First-principles data

a-InGaZnO (In:Ga:Zn = 3:1:2), 12 non-hydroxyl O atoms (those within 4 Å of the defect) at interstitial H (charge +1; as a hydroxyl; nearest metals In at 2.5 Å, Ga at 2.5 Å, In at 2.6 Å, In at 2.7 Å and Zn at 2.8 Å) by r²SCAN (remark: not checked against measurements; a learned potential made the glass; without the cell's charged background, about 0.2 eV higher per unit of positive charge) → mean initial-state O 1s binding-energy shift (relative to the same atoms without the defect) 0.02 eV
amorphous InGaO_x (In/Ga = 2/1), 12 O atoms (those within 4 Å of the defect) at an O vacancy (charge +2; the missing O was bonded to 2 In and 1 Ga; nearest metals Ga at 2.0 Å, In at 2.0 Å, In at 2.5 Å, In at 3.4 Å and In at 3.4 Å) by r²SCAN (remark: not checked against measurements; a learned potential made the glass; without the cell's charged background, about 0.2 eV higher per unit of positive charge) → mean initial-state O 1s binding-energy shift (relative to the same atoms without the defect) 0.33 eV
a-InGaZnO (In:Ga:Zn = 4:1:1), 102 O atoms, sample 6, generated by quenching, no defect introduced by r²SCAN (remark: not checked against measurements; a learned potential made the glass) → mean initial-state O 1s binding-energy shift (of the 18 bonded to 4 In, relative to the mean of all) 0.06 eV, mean initial-state O 1s binding-energy shift (of the 3 bonded to 1 In and 2 Ga, relative to the mean of all) 0.15 eV, mean initial-state O 1s binding-energy shift (of the 5 bonded to 1 In, 1 Ga and 1 Zn, relative to the mean of all) 0.05 eV, mean initial-state O 1s binding-energy shift (of the 3 bonded to 1 In, 1 Ga and 2 Zn, relative to the mean of all) 0.29 eV
a-InGaZnO (In:Ga:Zn = 1:4:1), 11 O atoms (those within 4 Å of the defect) at an O vacancy (charge +2; the missing O was bonded to 2 Ga and 1 Zn; nearest metals Ga at 2.3 Å, Zn at 2.4 Å, Ga at 2.6 Å, Ga at 3.5 Å and Ga at 3.6 Å) by r²SCAN (remark: not checked against measurements; a learned potential made the glass; without the cell's charged background, about 0.2 eV higher per unit of positive charge) → mean initial-state O 1s binding-energy shift (relative to the same atoms without the defect) 0.28 eV
a-InGaZnO (In:Ga:Zn = 5:1:6), 13 non-hydroxyl O atoms (those within 4 Å of the defect) at interstitial H (charge -1; as a hydroxyl; nearest metals Zn at 2.4 Å, Zn at 2.4 Å, Zn at 2.4 Å, Ga at 2.6 Å and In at 2.7 Å) by r²SCAN (remark: not checked against measurements; a learned potential made the glass; it may ionize in a larger cell; metals trap two of the electrons, and in HSE06 such forms are almost never as stable as charge +1; includes a lasting rearrangement of the glass; without the cell's charged background, about 0.2 eV higher per unit of positive charge) → mean initial-state O 1s binding-energy shift (relative to the same atoms without the defect) -0.02 eV
a-InGaZnO (In:Ga:Zn = 2:1:1), 18 O atoms (those within 4 Å of the defect) at an O vacancy with one H 3.1 Å away (charge -1; as H on metal; the missing O was bonded to 1 Ga and 2 Zn; the metals nearest to the vacant site are Zn at 1.6 Å, Ga at 1.6 Å, Zn at 2.2 Å, Zn at 2.6 Å and In at 3.3 Å) by r²SCAN (remark: not checked against measurements; a learned potential made the glass; the structure isn't a minimum in HSE06; it may ionize in a larger cell; metals trap two of the electrons, and in HSE06 such forms are almost never as stable as charge +1; without the cell's charged background, about 0.2 eV higher per unit of positive charge) → mean initial-state O 1s binding-energy shift (relative to the same atoms without the defect) -0.11 eV
a-InGaZnO (In:Ga:Zn = 2:3:1), 21 non-hydroxyl O atoms (those within 4 Å of the defect) at an O vacancy holding two H (charge +2; as one H on metal and a hydroxyl; the missing O was bonded to 2 In and 2 Ga; nearest metals Ga at 1.9 Å, Ga at 2.4 Å, In at 2.5 Å, In at 3.0 Å and In at 3.4 Å) by r²SCAN (remark: not checked against measurements; a learned potential made the glass; without the cell's charged background, about 0.2 eV higher per unit of positive charge) → mean initial-state O 1s binding-energy shift (relative to the same atoms without the defect) 0.23 eV
amorphous InZnO_x (In/Zn = 5/1), 11 non-hydroxyl O atoms (those within 4 Å of the defect) at interstitial H (charge +1; as a hydroxyl; nearest metals In at 2.6 Å, In at 2.6 Å, In at 2.6 Å, In at 2.8 Å and In at 3.4 Å) by r²SCAN (remark: not checked against measurements; a learned potential made the glass; without the cell's charged background, about 0.2 eV higher per unit of positive charge) → mean initial-state O 1s binding-energy shift (relative to the same atoms without the defect) 0.11 eV
amorphous InZnO_x (In/Zn = 2/1), 9 non-hydroxyl O atoms (those within 4 Å of the defect) at interstitial H (charge -1; as a hydroxyl; nearest metals Zn at 2.3 Å, In at 2.5 Å, In at 2.7 Å, In at 2.8 Å and In at 2.9 Å) by r²SCAN (remark: not checked against measurements; a learned potential made the glass; it may ionize in a larger cell; metals trap two of the electrons, and in HSE06 such forms are almost never as stable as charge +1; without the cell's charged background, about 0.2 eV higher per unit of positive charge) → mean initial-state O 1s binding-energy shift (relative to the same atoms without the defect) -0.21 eV
amorphous GaZnO_x (Ga/Zn = 1/2), 11 non-hydroxyl O atoms (those within 4 Å of the defect) at interstitial H (charge -1; as a hydroxyl; nearest metals Ga at 2.5 Å, Zn at 2.6 Å, Zn at 2.7 Å, Zn at 2.8 Å and Ga at 2.8 Å) by r²SCAN (remark: not checked against measurements; a learned potential made the glass; metals trap two of the electrons, and in HSE06 such forms are almost never as stable as charge +1; without the cell's charged background, about 0.2 eV higher per unit of positive charge) → mean initial-state O 1s binding-energy shift (relative to the same atoms without the defect) -0.03 eV
a-InGaZnO (In:Ga:Zn = 3:2:1), 12 O atoms (those within 4 Å of the defect) at an O vacancy holding one H (charge +1; as H on metal; the missing O was bonded to 4 In; nearest metals In at 2.0 Å, In at 2.2 Å, In at 2.2 Å, In at 2.3 Å and Ga at 3.3 Å) by r²SCAN (remark: not checked against measurements; a learned potential made the glass; without the cell's charged background, about 0.2 eV higher per unit of positive charge) → mean initial-state O 1s binding-energy shift (relative to the same atoms without the defect) 0.22 eV
amorphous GaZnO_x (Ga/Zn = 1/1), 12 O atoms (those within 4 Å of the defect) at an O vacancy holding one H (charge -1; as H on metal; the missing O was bonded to 2 Ga and 1 Zn; nearest metals Ga at 1.2 Å, Ga at 1.8 Å, Zn at 2.1 Å, Ga at 3.4 Å and Ga at 3.7 Å) by r²SCAN (remark: not checked against measurements; a learned potential made the glass; metals trap two of the electrons; without the cell's charged background, about 0.2 eV higher per unit of positive charge) → mean initial-state O 1s binding-energy shift (relative to the same atoms without the defect) -0.08 eV
amorphous-phase In$_{2}$O$_{3}$, 12 O atoms (those within 4 Å of the defect) at an O vacancy holding one H (charge +1; as H on metal; the missing O was bonded to 4 In; nearest metals In at 2.2 Å, In at 2.3 Å, In at 2.3 Å, In at 2.6 Å and In at 3.9 Å) by r²SCAN (remark: not checked against measurements; a learned potential made the glass; without the cell's charged background, about 0.2 eV higher per unit of positive charge) → mean initial-state O 1s binding-energy shift (relative to the same atoms without the defect) 0.19 eV
a-InGaZnO (In:Ga:Zn = 1:2:1), 12 O atoms (those within 4 Å of the defect) at an O vacancy (charge 0; the missing O was bonded to 1 In and 2 Ga; nearest metals Ga at 1.6 Å, Ga at 1.6 Å, In at 2.9 Å, Ga at 3.1 Å and Zn at 3.1 Å) by r²SCAN (remark: not checked against measurements; a learned potential made the glass) → mean initial-state O 1s binding-energy shift (relative to the same atoms without the defect) -0.02 eV
amorphous Al2O3 on amorphous InGaZn4O7, model's 2 O atoms bonded to two Al and one In in the amorphous Al2O3 in a stack by PBEsol on HSE06 geometries (remark: atoms' shifts narrowly missed their lab check; one small model of the interface) → mean initial-state O 1s binding-energy shift (relative to the mean line inside the amorphous Al2O3) 0.37 eV, lowest initial-state O 1s binding-energy shift (relative to the mean line inside the amorphous Al2O3) 0.10 eV, highest initial-state O 1s binding-energy shift (relative to the mean line inside the amorphous Al2O3) 0.64 eV
a-InGaZnO (In:Ga:Zn = 5:1:3), 13 O atoms (those within 4 Å of the defect) at interstitial H (charge -1; as H on metal; nearest metals Zn at 1.7 Å, Zn at 1.9 Å, In at 2.3 Å, Ga at 2.4 Å and Zn at 3.1 Å) by r²SCAN (remark: not checked against measurements; a learned potential made the glass; usually not the lowest form at this charge; without the cell's charged background, about 0.2 eV higher per unit of positive charge) → mean initial-state O 1s binding-energy shift (relative to the same atoms without the defect) -0.01 eV
amorphous InZnO_x (In/Zn = 1/5), 11 O atoms (those within 4 Å of the defect) at an O vacancy (charge +2; the missing O was bonded to 4 Zn; nearest metals Zn at 1.9 Å, Zn at 2.0 Å, Zn at 2.1 Å, Zn at 2.9 Å and Zn at 3.3 Å) by r²SCAN (remark: not checked against measurements; a learned potential made the glass; without the cell's charged background, about 0.2 eV higher per unit of positive charge) → mean initial-state O 1s binding-energy shift (relative to the same atoms without the defect) 0.08 eV
amorphous InZnO_x (In/Zn = 1/1), 21 O atoms (those within 4 Å of the defect) at an O vacancy with one H 4.6 Å away (charge -1; as H on metal; the missing O was bonded to 3 In and 1 Zn; the metals nearest to the vacant site are In at 1.7 Å, In at 2.3 Å, In at 2.5 Å, In at 2.5 Å and Zn at 3.5 Å) by r²SCAN (remark: not checked against measurements; a learned potential made the glass; it may ionize in a larger cell; metals trap two of the electrons, and in HSE06 such forms are almost never as stable as charge +1; without the cell's charged background, about 0.2 eV higher per unit of positive charge) → mean initial-state O 1s binding-energy shift (relative to the same atoms without the defect) -0.12 eV
amorphous InGaO_x (In/Ga = 1/2), 16 non-hydroxyl O atoms (those within 4 Å of the defect) at interstitial H (charge +1; as a hydroxyl; nearest metals Ga at 2.6 Å, Ga at 2.6 Å, Ga at 2.7 Å, Ga at 3.1 Å and In at 3.3 Å) by r²SCAN (remark: not checked against measurements; a learned potential made the glass; includes a lasting rearrangement of the glass; without the cell's charged background, about 0.2 eV higher per unit of positive charge) → mean initial-state O 1s binding-energy shift (relative to the same atoms without the defect) 0.17 eV
amorphous InGaZnO$_{4}$ generated with a cooling rate of 3 K/ps, 12 non-hydroxyl O atoms (those within 4 Å of the defect) at interstitial H (charge +1; as a hydroxyl; nearest metals Zn at 2.3 Å, Zn at 2.4 Å, Zn at 2.5 Å, Ga at 2.6 Å and In at 2.9 Å) by r²SCAN (remark: not checked against measurements; a learned potential made the glass; includes a lasting rearrangement of the glass; without the cell's charged background, about 0.2 eV higher per unit of positive charge) → mean initial-state O 1s binding-energy shift (relative to the same atoms without the defect) -0.02 eV
amorphous Ga-Zn oxide (Ga:Zn = 5:1), 102 O atoms, defect-free, quenched sample 6 by r²SCAN (remark: not checked against measurements; a learned potential made the glass) → mean initial-state O 1s binding-energy shift (of the 28 bonded to 2 Ga and 1 Zn, relative to the mean of all) -0.15 eV, mean initial-state O 1s binding-energy shift (of the 3 bonded to 2 Ga and 2 Zn, relative to the mean of all) -0.11 eV, mean initial-state O 1s binding-energy shift (of the 60 bonded to 3 Ga, relative to the mean of all) 0.14 eV, mean initial-state O 1s binding-energy shift (of the 3 bonded to 3 Ga and 1 Zn, relative to the mean of all) -0.01 eV, mean initial-state O 1s binding-energy shift (of the 5 bonded to 1 Ga and 2 Zn, relative to the mean of all) -0.52 eV